DFT results

r2SCAN+rVV10 with PBEsol's Born charges and ε∞ gives anatase-phase TiO2 in which 1 Zn and 1 W replace Ti atoms in a cell of 8 formula units (most stable configuration found, cell and ions fully relaxed, P-42m symmetry, ideal anatase axes (a ≤ b), single-domain response at fixed strain, T = 0 K) (remark: this method missed its lab check) an orientationally averaged static dielectric constant of 40.5, a static dielectric constant along a of 49.4, a static ε_r along b of 49.4 and an ε_c(0) of 22.8.

r2SCAN+rVV10 with PBEsol's Born charges and ε∞ predicts that rutile TiO2 with 2 Sn for Ti in 8 formula units (one quasi-random cell, stress-free, space group P1, the ideal rutile cell's axes a ≤ b, single domain at 0 K and fixed strain) (remark: this method missed its lab check; functionals disagree on how polar it is; the cell is polar, so this may be a frozen ferroelectric's response; undoped rutile TiO2 comes out much too soft) has an orientationally averaged static dielectric constant of 134, a static dielectric constant along a of 158, a static ε_r along b of 180 and an ε_c(0) of 63.9.

r2SCAN+rVV10 with PBEsol's Born charges and ε∞ gives a (110)-oriented rock-salt MgO/CaO superlattice (1 and 1 cation planes in turn, stress-free, space group P4/mmm, pseudocubic axes a ≤ b, single domain at 0 K and fixed strain) (remark: not checked against measurements; r2SCAN+rVV10 misses the rise in permittivity seen in real (Be,Mg)O films) an orientationally averaged static dielectric constant of 41.6, a cross-plane static dielectric constant κ of 36.8, a static dielectric constant along a of 36.8, a static ε_r along b of 36.8 and an ε_c(0) of 51.3.

GGA-PBEsol gives the perovskite compound SrTiO3 ((111) film clamped to the lattice of SrMoO3, space group Cc, pseudocubic axes a ≤ b ≤ c, single domain at 0 K and fixed strain) (remark: the same calculation in r2SCAN+rVV10 missed its lab check; functionals disagree over twofold along one direction; functionals give different space groups; the cell is polar, so this may be a frozen ferroelectric's response; omits the quantum motion that keeps real SrTiO3 non-polar) an orientationally averaged static dielectric constant of 175, a total (electronic + ionic) out-of-plane dielectric constant of 119, a static dielectric constant along a of 117, a static ε_r along b of 187 and an ε_c(0) of 220.

r2SCAN+rVV10 predicts that Sr-doped m-Hf0.75Zr0.25O2 (P21/c), 3.12 cat% Sr, with 1.56% compensating O vacancies (no applied stress, one SQS realization with cell contents Hf23Zr8SrO63) has a ⟨ε^S⟩, static relative permittivity of 18.0, a lowest principal static dielectric constant at constant strain of 15.0, an intermediate principal static dielectric constant at constant strain of 18.9 and a greatest principal value of the static relative permittivity tensor at zero strain change of 20.2.

r²SCAN predicts that tetragonal (P42/nmc) Hf0.5Zr0.5O2 with La on 12.5% of the cation sites and compensating vacancies on 3.12% of the O sites (clamped to the polar phase's (001) plane at 0% biaxial strain, in its own lowest orientation, one quasi-random Hf14Zr14La4O62 cell) (remark: the same calculation in r2SCAN+rVV10 missed its lab check; the tetragonal cell is distorted, and is tetragonal only on average) has a ⟨ε^S⟩, static relative permittivity of 30.3, an out-of-plane static permittivity at fixed strain, fourfold axis in plane of 31.2, a lowest principal static dielectric constant at constant strain of 27.8, an intermediate principal static dielectric constant at constant strain of 30.7 and a greatest principal value of the static relative permittivity tensor at zero strain change of 32.3.

HSE predicts that tetragonal P42/nmc ZrO2 with Fe substituting 18.8% of the cation sites and charge-compensating vacancies on 4.69% of the O sites (no applied stress, one SQS realization with cell contents Zr26Fe6O61) (remark: the same calculation in r2SCAN+rVV10 missed its lab check; the tetragonal cell is distorted, and is tetragonal only on average) has a ⟨ε^S⟩, static relative permittivity of 33.9, a lowest principal static dielectric constant at constant strain of 24.7, an intermediate principal static dielectric constant at constant strain of 34.7 and a greatest principal value of the static relative permittivity tensor at zero strain change of 42.3.

r²SCAN predicts that Y-doped m-ZrO2 (P21/c), 6.25 cat% Y, with 1.56% compensating O vacancies (in-plane cell vectors of the polar phase's (111) plane scaled by +2% biaxial strain, own orientation of lowest energy, one special quasi-random Zr30Y2O63 cell) (remark: not checked against measurements) has a ⟨ε^S⟩, static relative permittivity of 21.1, a zero-frequency out-of-plane permittivity, strain-clamped, with long axis roughly 55° and twofold axis roughly 55° from the film normal and the normal in the obtuse monoclinic angle of 21.7, an ε_∞ (mean) of 4.90, a lowest principal static dielectric constant at constant strain of 18.0, an intermediate principal static dielectric constant at constant strain of 22.4 and a greatest principal value of the static relative permittivity tensor at zero strain change of 22.9.

r2SCAN+rVV10 gives P42/nmc tetragonal ZrO2:(Ta,N), Ta on 3.12% of cation sites, N on 1.56% of anion sites (no applied stress, one SQS realization with cell contents Zr31TaO63N) (remark: this method missed its lab check) a ⟨ε^S⟩, static relative permittivity of 52.0, a lowest principal static dielectric constant at constant strain of 18.7, an intermediate principal static dielectric constant at constant strain of 64.6 and a greatest principal value of the static relative permittivity tensor at zero strain change of 72.7.

r2SCAN+rVV10 gives P21/c-phase Hf0.5Zr0.5O2 with 6.25% of the cation sites taken by Nb and 3.12% of the anion sites taken by N (no applied stress, one SQS realization with cell contents Hf15Zr15Nb2O62N2) a ⟨ε^S⟩, static relative permittivity of 19.2, a lowest principal static dielectric constant at constant strain of 15.7, an intermediate principal static dielectric constant at constant strain of 20.3 and a greatest principal value of the static relative permittivity tensor at zero strain change of 21.8.

DFT-LDA predicts that Y-doped m-Hf0.5Zr0.5O2 (P21/c), 18.8 cat% Y, with 4.69% compensating O vacancies (no applied stress, one SQS realization with cell contents Hf13Zr13Y6O61) has a ⟨ε^S⟩, static relative permittivity of 17.5, a lowest principal static dielectric constant at constant strain of 15.6, an intermediate principal static dielectric constant at constant strain of 17.9 and a greatest principal value of the static relative permittivity tensor at zero strain change of 19.0.

GGA-PBEsol gives O-deficient Si-doped monoclinic Hf0.5Zr0.5O2 (P21/c), 3.12% of cations replaced by Si and 1.56% of O sites vacant without charge compensation (no applied stress, one SQS realization with cell contents Zr16Hf15SiO63) (remark: not checked against measurements) a ⟨ε^S⟩, static relative permittivity of 19.4, an ε_∞ (mean) of 5.42, a lowest principal static dielectric constant at constant strain of 15.9, an intermediate principal static dielectric constant at constant strain of 19.9 and a greatest principal value of the static relative permittivity tensor at zero strain change of 22.4.

HSE gives Y/W co-doped tetragonal Hf0.5Zr0.5O2 (P42/nmc) with 12.5% Y and 6.25% W on the cation sites (no applied stress, one SQS realization with cell contents Hf13Zr13Y4W2O64) (remark: the same calculation in r2SCAN+rVV10 missed its lab check; the tetragonal cell is distorted, and is tetragonal only on average) a ⟨ε^S⟩, static relative permittivity of 37.8, a lowest principal static dielectric constant at constant strain of 20.8, an intermediate principal static dielectric constant at constant strain of 36.2 and a greatest principal value of the static relative permittivity tensor at zero strain change of 56.5.

HSE gives cation–anion codoped Pca2₁ Hf0.5Zr0.5O2 (Sc on 6.25% of cation sites, F on 3.12% of anion sites) (no applied stress, one SQS realization with cell contents Hf15Zr15Sc2O62F2) a ⟨ε^S⟩, static relative permittivity of 22.1, a static dielectric tensor component ε_11 at fixed strain, with 1 along the long axis a of 19.3, an ε_22^S (static) of 23.4 and a static relative permittivity ε_r along the polar c-axis at constant strain of 23.5.

DFT-LDA gives monoclinic (P21/c) Hf0.75Zr0.25O2 with Ba on 3.12% of the cation sites and compensating vacancies on 1.56% of the O sites (stress-free, one quasi-random Hf23Zr8BaO63 cell) a ⟨ε^S⟩, static relative permittivity of 18.2, a lowest principal static dielectric constant at constant strain of 15.0, an intermediate principal static dielectric constant at constant strain of 19.3 and a greatest principal value of the static relative permittivity tensor at zero strain change of 20.4.

r2SCAN+rVV10 gives polar o-HfO2 with 12.5% of the cations replaced by Eu and 3.12% of the O sites left vacant as compensation (no applied stress, one SQS realization with cell contents Hf28Eu4O62) a ⟨ε^S⟩, static relative permittivity of 22.2, a static dielectric tensor component ε_11 at fixed strain, with 1 along the long axis a of 19.5, an ε_22^S (static) of 22.5 and a static relative permittivity ε_r along the polar c-axis at constant strain of 24.6.

r2SCAN+rVV10 gives Sr-doped m-Hf0.5Zr0.5O2 (P21/c), 9.38 cat% Sr, with 4.69% compensating O vacancies (no applied stress, one SQS realization with cell contents Zr15Hf14Sr3O61) a ⟨ε^S⟩, static relative permittivity of 19.8, a lowest principal static dielectric constant at constant strain of 17.0, an intermediate principal static dielectric constant at constant strain of 20.6 and a greatest principal value of the static relative permittivity tensor at zero strain change of 21.9.

r²SCAN predicts that Pca2₁ Hf0.5Zr0.5O2 with Al on 6.25% and Ta on 6.25% of the cation sites (no applied stress, one SQS realization with cell contents Hf14Zr14Al2Ta2O64) has a ⟨ε^S⟩, static relative permittivity of 24.8, a static dielectric tensor component ε_11 at fixed strain, with 1 along the long axis a of 20.1, an ε_22^S (static) of 27.2 and a static relative permittivity ε_r along the polar c-axis at constant strain of 27.0.

DFT-LDA gives a superlattice of alternating rutile TiO2 and SnO2 layers in the (110) orientation (1 and 3 cation planes in turn, stress-free, space group Pm, the ideal rutile cell's axes a ≤ b, single domain at 0 K and fixed strain) (remark: the same calculation in r2SCAN+rVV10 missed its lab check; undoped rutile TiO2 comes out much too soft) an orientationally averaged static dielectric constant of 28.6, a cross-plane static dielectric constant κ of 16.4, a static dielectric constant along a of 17.2, a static ε_r along b of 17.2 and an ε_c(0) of 51.5.

r²SCAN predicts that polar o-HfO2 with 6.25% of the cations replaced by Y and 1.56% of the O sites left vacant as compensation ((111) layer biaxially strained by +2%, one Hf30Y2O63 quasirandom cell, no configurational averaging) (remark: not checked against measurements) has a ⟨ε^S⟩, static relative permittivity of 25.2, a static dielectric constant normal to the film at fixed strain of 23.2, an ε_∞ (mean) of 4.62, a static dielectric tensor component ε_11 at fixed strain, with 1 along the long axis a of 20.5, an ε_22^S (static) of 26.7 and a static relative permittivity ε_r along the polar c-axis at constant strain of 28.5.

r2SCAN+rVV10 predicts that polar o-phase (Pca21) HfO2 containing uncompensated O vacancies at a site concentration of 3.12% ((001) film under 0% biaxial epitaxial strain, Hf32O62 cell) (remark: not checked against measurements) has a ⟨ε^S⟩, static relative permittivity of 21.2, a static dielectric constant normal to the film at fixed strain of 21.5, an ε_∞ (mean) of 5.08, a static dielectric tensor component ε_11 at fixed strain, with 1 along the long axis a of 19.1, an ε_22^S (static) of 23.0 and a static relative permittivity ε_r along the polar c-axis at constant strain of 21.5.

GGA-PBEsol predicts that perovskite SrTiO3 with 1 Ba for Sr in 4 formula units ((111) film at -2% biaxial strain, space group Pm, pseudocubic axes a ≤ b ≤ c, single domain at 0 K and fixed strain) (remark: the same calculation in r2SCAN+rVV10 missed its lab check; functionals disagree on how polar it is; for one orientation of the dopants; the cell is polar, so this may be a frozen ferroelectric's response; omits the quantum motion that keeps real SrTiO3 non-polar) has an orientationally averaged static dielectric constant of 222, a total (electronic + ionic) out-of-plane dielectric constant of 240, a static dielectric constant along a of 248, a static ε_r along b of 209 and an ε_c(0) of 209.

r2SCAN+rVV10 gives Pca2₁ Hf0.5Zr0.5O2 with Al on 3.12% and Ta on 3.12% of the cation sites (no applied stress, one SQS realization with cell contents Hf15Zr15AlTaO64) a ⟨ε^S⟩, static relative permittivity of 23.3, a static dielectric tensor component ε_11 at fixed strain, with 1 along the long axis a of 20.0, an ε_22^S (static) of 25.2 and a static relative permittivity ε_r along the polar c-axis at constant strain of 24.8.

GGA-PBEsol predicts that the P21/c monoclinic phase of HfO2 with Si dopants occupying 6.25% of cation sites (in-plane cell vectors of the polar phase's (111) plane scaled by 0% biaxial strain, own orientation of lowest energy, one special quasi-random Hf30Si2O64 cell) (remark: not checked against measurements; the monoclinic phase is strongly distorted) has a ⟨ε^S⟩, static relative permittivity of 24.8, a static relative permittivity perpendicular to the film, strain fixed, long axis ~55° and twofold axis ~55° from the normal, normal in its acute angle of 20.8, an ε_∞ (mean) of 4.86, a lowest principal static dielectric constant at constant strain of 16.5, an intermediate principal static dielectric constant at constant strain of 23.6 and a greatest principal value of the static relative permittivity tensor at zero strain change of 34.2.